| formula | symmetry | system | method | calculated band gap Eg [eV] |
|---|---|---|---|---|
| Cu4SO3 | I-42m | - | PBEsol+DMFT | 0.00 |
| Sr2MnO2Cl2 | I4/mmm | +1.6% uniaxial strain along [001], other dimensions held | DFT-HSE06 | 1.32 |
| CsRbAu2O4 | Amm2 | - | DFT-HSE06 | 3.30 |
| CaZn3Al4 | P4/mmm | - | DFT-HSE06 | 0.00 |